Calculations on monoclinic Ag4BaCaS4 [C2/m] with PET-OMAD-S+D3(BJ) (machine-learned potential) yield a formation energy from the elements of -0.95 eV/atom. With r2SCAN, we obtain for NaSnIrH6 [P3m1] a formation energy from the elements of -0.12 eV/atom. Calculations on Ca2BrF3 [Pn-3m] with HSE06 (remark: doubtful: it includes the strain energy of another functional's geometry) yield a formation energy from the elements of -3.23 eV/atom. Calculations on monoclinic HfPt2Se8Sn [P2/m] with LDA yield a formation energy from the elements of -0.58 eV/atom. Calculations on rhombohedral B3InN3P [R3m] with LDA yield a formation energy from the elements of -0.39 eV/atom. With PBEsol, we obtain for cubic Ni4ScTi [F-43m] a formation energy from the elements of -0.44 eV/atom. With PBEsol, we obtain for trigonal CoGe2Hf2Pd [P3m1] a formation energy from the elements of -0.73 eV/atom. With rev-vdW-DF2, we obtain for As2Te2Se [P21/m] (remark: doubtful: it includes the strain energy of another functional's geometry) a formation energy from the elements of 0.03 eV/atom. Calculations on orthorhombic AlBP2 [Pmc21] with MS1 yield a formation energy from the elements of -0.42 eV/atom. With SOGGA, we obtain for tetragonal AlAs4BGaIn [I-4] (remark: doubtful: it includes the strain energy of another functional's geometry) a formation energy from the elements of -0.09 eV/atom. With PBEsol, we obtain for tetragonal Al2SiZr [I-4m2] a formation energy from the elements of -0.51 eV/atom. Calculations on hexagonal GaPtV [P63/mmc] with HSE06 (remark: not the ground state; doubtful) yield a formation energy from the elements of -0.56 eV/atom. Calculations on WNi3Ga2 [P4/mmm] with r2SCAN yield a formation energy from the elements of -0.20 eV/atom. With PBEsol, we obtain for orthorhombic Ru2Ti [Cmmm] a formation energy from the elements of -0.26 eV/atom. Calculations on monoclinic Al4BiInSb4 [Cm] with PET-MAD-S 1.6+D3(BJ) (machine-learned potential) yield a formation energy from the elements of -0.16 eV/atom. Calculations on hexagonal B6GaHf2 [P6/mmm] with LDA+SOC yield a formation energy from the elements of -0.49 eV/atom.